{"compound": "Mg2Au4Al3", "space_group": "Cmce, orthorhombic", "method": "DFT-r2SCAN", "reflectance (450 nm) [%]": 59, "reflectance (550 nm) [%]": 61, "reflectance (633 nm) [%]": 70, "reflectance (650 nm) [%]": 71}